CsAu5Si2P8 (Pm) was studied in r2SCAN, where its D_calc equals 6.35 g/cm^3, its signed distance to the hull of all other phases (positive above) equals 29 meV atom⁻¹ and its cohesive energy equals 3.65 eV atom⁻¹. Bi3Cl2F3O2 (No. 2) was studied in r2SCAN+rVV10, where its D_calc equals 7.57 g/cm^3, its signed distance to the hull of all other phases (positive above) equals 56 meV atom⁻¹ and its cohesive energy equals 3.78 eV atom⁻¹. Ba2CuO4Pd (No. 11) was studied in r2SCAN, where its D_calc equals 6.25 g/cm^3. Within r2SCAN, La2MgO6Re (No. 14) is found to have a D_calc of 7.69 g/cm^3, a signed distance to the hull of all other phases (positive above) of 59 meV atom⁻¹ and a cohesive energy of 6.41 eV atom⁻¹.